{"compound": "amorphous In-Ga-Zn oxide (In:Ga:Zn = 2:3:1)", "system": "O atom (bonded to 1 In and 3 Ga; to 3 Ga without the defect; 2.46 Å from the defect) at interstitial H (charge -1; as H on metal; nearest metals Ga at 1.8 Å, In at 2.0 Å, Ga at 2.8 Å, Ga at 3.0 Å and Ga at 3.2 Å)", "method": "LAK on r²SCAN geometries", "remark": "such values missed their lab check; a learned potential made the glass; usually not the lowest form at this charge", "¹⁷O NMR quadrupolar coupling parameter C_Q [MHz]": 3.23}
{"compound": "the reaction Al(N(CH3)2)2(Cp)* → Al(N(CH3)2)(Cp)* + N(CH3)2* on Al/Co-terminated CoAl(110)", "method": "harmonic transition-state theory on RPBE//rev-vdW-DF2", "remark": "the program warned about an electronic state", "log10(k_f/s⁻¹) at 200 °C": 7.4, "log10(k_f/s⁻¹) at 300 °C": 8.4, "log10(k_f/s⁻¹) at 400 °C": 9.2}
{"compound": "a-HfO2 slab with 6.7 surface OH per nm²", "system": "reaction O-H* + HfCp2Me2 → O-Hf(C5H5)Me2* + CpH (HfCp2Me2 = bis(cyclopentadienyl)dimethylhafnium) at a full inhibitor layer of (dimethylamino)trimethylsilane (bound by SiMe3(NMe2) + H* → SiC3H9* + C2H7N; 2.5 per nm²), surface cell area 1.19 nm², p = 10 Pa", "method": "transition-state theory on optB88-vdW//r²SCAN+rVV10", "remark": "not checked against measurements; from a constrained structure, not a true saddle; one patch of a glass that a learned potential made; with estimated vibrations", "log10 of the net turnover frequency in s⁻¹ at 150 °C, neglecting competing reactions": -18.1, "log10 of the net turnover frequency in s⁻¹ at 250 °C, neglecting competing reactions": -15.1, "log10 of the net turnover frequency in s⁻¹ at 350 °C, neglecting competing reactions": -13.1}
{"compound": "ZnGaInO4", "space_group": "P2/m", "system": "(Al(Ga) + H(i)) complex, Ga and Zn ordered in rows, charge +1, C1 but nearly Cs symmetry, local vibrational mode: the highest of 4, mainly a stretch of O-H", "method": "r²SCAN", "single-mode anharmonic fundamental ν_01 [cm^-1]": 3499, "anharmonic first-overtone frequency [cm^-1]": 6831, "ν_anh(0→1) with D replacing H [cm^-1]": 2574, "anharmonic isotopic frequency ratio ν_H/ν_D": 1.360, "relative anharmonic correction to the harmonic frequency [%]": -4.5}
{"compound": "the reaction MoBr4* + SiCl3* → MoBr3* + SiBrCl3* on Si-terminated Mo3Si(110)", "method": "RPBE//rev-vdW-DF2", "remark": "this method puts whole depositions too far uphill; an adsorbed state has a lower form, perhaps behind a barrier", "reaction energy with each species adsorbed separately [eV]": 0.54}
{"compound": "dissociative electron capture by gaseous AgF2 to give AgF + F⁻", "method": "CCSD(T)//ωB97X-D3(BJ)", "remark": "not checked against measurements", "thermochemical onset at 0 K [eV]": -1.43}
{"compound": "gaseous TiCp(OH)2", "system": "name: (cyclopentadienyl)dihydroxotitanium", "method": "binary-encounter-Bethe (BEB) theory on Hartree-Fock orbitals with an ωB97M-V threshold", "remark": "not checked against measurements; Hartree-Fock's electronic state may differ from DFT's", "total electron-impact ionization cross section Q_ion(8 eV) [Å²]": 0.294, "total electron-impact ionization cross section Q_ion(10 eV) [Å²]": 0.966, "total electron-impact ionization cross section Q_ion(12 eV) [Å²]": 1.80, "total electron-impact ionization cross section Q_ion(15 eV) [Å²]": 3.32, "total electron-impact ionization cross section Q_ion(20 eV) [Å²]": 6.78, "total electron-impact ionization cross section Q_ion(30 eV) [Å²]": 12.1}
{"compound": "CCCHCCHO + O → CCCHCCO + OH reaction with all species adsorbed on Cu(111)", "method": "rev-vdW-DF2", "remark": "not checked against measurements", "reaction energy with each species adsorbed separately [eV]": -0.02}
{"compound": "a-Si3N4 with 4.3 NH2 sites and 4.3 NH sites per nm² of surface", "system": "intact adsorbed SiF4, 0.86 nm⁻² coverage", "method": "r²SCAN on r²SCAN+rVV10 geometries", "remark": "one small patch, and a learned potential made the glass; the surface is metastable, as it has a lower form; at best metastable, as a reacted form is lower", "vacuum-level shift upon adsorption (vs. the adsorbate-free surface) [eV]": 0.97}
{"compound": "amorphous In-Ga-Zn oxide (In:Ga:Zn = 3:1:2)", "system": "O atom (bonded to 1 In, 1 Ga and 2 Zn; 2.86 Å from the defect) at an O vacancy (charge 0; the missing O was bonded to 1 In, 1 Ga and 2 Zn; nearest metals Ga at 1.8 Å, Zn at 1.9 Å, Zn at 2.4 Å, In at 2.5 Å and In at 3.4 Å)", "method": "r²SCAN", "remark": "such values missed their lab check; a learned potential made the glass", "¹⁷O NMR quadrupolar coupling parameter C_Q [MHz]": -2.90, "asymmetry parameter η of the electric field gradient tensor": 0.71}
{"compound": "Si–Cl bond cleavage by F⁻ in Si(SiH3)3–Cl (a cluster model of halogen-etched silicon) in aqueous solution", "system": "plus 2 explicit H2O, etchant conc. 1 M, proceeding associatively", "method": "ωB97M-V/SMD//B3LYP-D4", "remark": "this method missed its lab check; rough, as its top isn't a saddle", "Gibbs free energy barrier at 25 °C (largest rise from the reactants or any preceding minimum) [kJ mol⁻¹]": 43.0, "base-10 logarithm of the per-bond Eyring rate in s⁻¹ at 25 °C and an etchant concentration of 1 mol L⁻¹": 5.3}
{"compound": "clean molybdenum (110) surface", "system": "reaction MoO2(acac)2 → C10H13MoO6* + H* (by C-H scission; MoO2(acac)2 = bis(acetylacetonato)dioxomolybdenum) at a full inhibitor layer of bis(dimethylamino)dimethylsilane (bound by SiMe2(NMe2)2 → SiC6H17N2* + ½ H2; 2.0 per nm²), less one molecule per cell,, surface cell area 1.54 nm², p = 10 Pa", "method": "transition-state theory on r²SCAN+rVV10", "remark": "not checked against measurements; assumes that the H is carried off; with estimated vibrations", "log10 of the net turnover frequency in s⁻¹ at 150 °C, neglecting competing reactions": 4.1, "log10 of the net turnover frequency in s⁻¹ at 250 °C, neglecting competing reactions": 4.1, "log10 of the net turnover frequency in s⁻¹ at 350 °C, neglecting competing reactions": 4.1}